PBE gives C14 ZrOs2 (under 4.5 GPa) a mean density of states in a window of roughly ±0.4 eV centred on E_F of 0.902 states/eV per atom. r2SCAN predicts that RuTa3O8 (space group Cm, No. 8) (under 6 GPa) has a mean density of states in a window of roughly ±0.4 eV centred on E_F of 0.121 states/eV per atom. WC gives PtSTe (space group Cm, No. 8) (+3% uniaxial deformation along [010]) a mean density of states in a window of roughly ±0.4 eV centred on E_F of 0.293 states/eV per atom. PBE gives Sn3C2Ge (space group P3m1, No. 156) ((0001)-plane biaxial strain: -1.2%) a mean density of states in a window of roughly ±0.4 eV centred on E_F of 0.217 states/eV per atom. rVV10 gives Ge2SbInTe5 (space group P3m1, No. 156) ((0001)-plane biaxial strain: -1.2%) a mean density of states in a window of roughly ±0.4 eV centred on E_F of 0.284 states/eV per atom, an E_strained − E_unstrained of 1.841 meV per atom and an average in-plane normal stress (+ tensile, − compressive) of -0.762 GPa. PBE+U predicts that CrRe2MoO12 (space group P4mm) has a mean density of states in a window of roughly ±0.4 eV centred on E_F of 0.240 states/eV per atom. PBEsol predicts that Hf3NbO8 (space group Pmm2, No. 25) (remark: doubtful) has a mean density of states in a window of roughly ±0.4 eV centred on E_F of 0.309 states/eV per atom. r2SCAN gives tetragonal Ta5Si3 ((001)-plane biaxial strain: +1.6%) a mean density of states in a window of roughly ±0.4 eV centred on E_F of 0.355 states/eV per atom, an E_strained − E_unstrained of 10.88 meV per atom and an average in-plane normal stress (+ tensile, − compressive) of 6.745 GPa. PBEsol predicts that GdFe4Al8 (space group I4/mmm, No. 139) ((001)-plane biaxial strain: -2.4%) has a mean density of states in a window of roughly ±0.4 eV centred on E_F of 0.596 states/eV per atom, a near-E_F spin polarization of -24.17 %, a highest spin moment of any atom of 6.898 Bohr magnetons, an E_strained − E_unstrained of 16.73 meV per atom and an average in-plane normal stress (+ tensile, − compressive) of -8.095 GPa. PBEsol predicts that LaSb2 (space group Cmce, No. 64) ((001)-plane biaxial strain: +2.4%) (remark: doubtful) has a mean density of states in a window of roughly ±0.4 eV centred on E_F of 0.445 states/eV per atom and an E_strained − E_unstrained of 10.12 meV per atom. LDA gives Ru5Rh (space group Pmm2, No. 25) a mean density of states in a window of roughly ±0.4 eV centred on E_F of 0.912 states/eV per atom. PBE gives Mg2RuO4 (space group Cmce) (remark: doubtful: the run may have ended in a false, metastable or unconverged electronic or spin state) a mean density of states in a window of roughly ±0.4 eV centred on E_F of 0.729 states/eV per atom and a highest spin moment of any atom of 0.010 Bohr magnetons. LDA predicts that Re4S3Se3Te2 (space group P3m1, No. 156) (lattice fixed to that of W4S3Se3Te2) has a mean density of states in a window of roughly ±0.4 eV centred on E_F of 0.809 states/eV per atom and a highest spin moment of any atom of 0.052 Bohr magnetons. LDA gives H3Cu2O3Br (space group R-3m, No. 166) a mean density of states in a window of roughly ±0.4 eV centred on E_F of 0.448 states/eV per atom. AM05 gives AlB6N4As3 (space group Cm, No. 8) a mean density of states in a window of roughly ±0.4 eV centred on E_F of 0.128 states/eV per atom. rev-vdW-DF2 gives WNb3S7Se (space group P3m1, No. 156) (remark: doubtful) a mean density of states in a window of roughly ±0.4 eV centred on E_F of 0.530 states/eV per atom.